Crystal & System & Functional & Remark & Nuclear quadrupole coupling constant C_Q of ¹⁷O [MHz] \\
\hline
amorphous InGaZnO4 & O atom (bonded to 1 In, 2 Ga and 1 Zn at 1.96 to 2.29 Å), defect-free, quenched sample 4 & HSE06 on r2SCAN geometries & such values missed their lab check; a learned potential made the glass; the sign means little, as η is near 1 & -2.08 \\